crystal & symmetry & system & method & result \\
\hline
cubic KZnF$_3$(100)/tetragonal BaSrTi$_2$O$_6$(110) [perovskite (100)] stack & - & - & r²SCAN+rVV10 & W$_{sep}$ 1.97 J/m2; shortest nearest-neighbour distance across the interface 1.98 Å; interface dipole 1.99 eV \\
TaW4 & C2/m & (11-2) surface & DFT-r2SCAN & E$_{surf}$ 3.37 J/m2 \\
cubic Ir(110)/cubic Nb$_3$Au(110) stack, coincidence cell 3 & - & - & r²SCAN+rVV10 & W$_{sep}$ 7.13 J/m2; shortest nearest-neighbour distance across the interface 2.51 Å; CPD 1.11 eV \\
orthorhombic NiZnAl$_2$ & Pnma & - & DFT-r2SCAN & volumetric mass density 5.21 g/cm^3; energy relative to competing phases 79 meV atom⁻¹; cohesive energy 3.65 eV/atom; density of states at the Fermi energy 0.22 per eV per atom \\
cubic Al(110)/cubic GaP(110) stack & - & - & r²SCAN+rVV10 & shortest nearest-neighbour distance across the interface 2.39 Å; interface dipole -1.01 eV \\
monoclinic LaY$_2$BiTa$_2$O$_{12}$ & P2/c & - & DFT-r2SCAN & cell volume per atom 13.2 A^3/atom \\
barium in copper at 550 K & - & - & DFT-r2SCAN & grain boundary segregation free energy -2.27 eV; E$_{seg}$,min -2.83 eV; solute relaxation volume 25.4 Å3 \\
MoS2 on PtTeS & - & - & r²SCAN+rVV10 & areal binding energy 16.4 meV/Å²; d$_{int}$ 3.29 Å; interface dipole -0.104 eV \\